| compound | space group | method | remark | result |
|---|---|---|---|---|
| monoclinic Cu₂HfTeSeS | C2/m | DFT (r2SCAN) | - | theoretical lowest direct bandgap including spin-orbit interaction 0.70 eV |
| MnNi2Pd | P4/mmm | DFT (r2SCAN) | - | N(EF) 0.48 per eV per atom |
| Sr4AsP2 | I-42d | r2SCAN+rVV10 | - | CIELAB lightness L* 52; CIE 1976 a* coordinate 1; CIELAB b* (+ yellow, − blue) -20; chroma (C*ab) 20 |
| cubic La₈MgAl₇O₂₄ | Pm-3m | DFT (r2SCAN) | metallic, and in good metals electrons carry most of the heat | ratio of bulk to shear moduli (K/G) 1.81; longitudinal wave velocity 7.37 km s⁻¹; speed of sound (transverse waves) 4.16 km s⁻¹; average sound velocity 4.63 km s⁻¹; Debye temperature (ΘD) 619 K; minimum lattice thermal conductivity 1.8 W m-1 K-1 |